Simulation summary

Q: What does r2SCAN give for Ca₂(AsO₄)Cl (space group No. 57)?
A: The static relative permittivity is 9.3.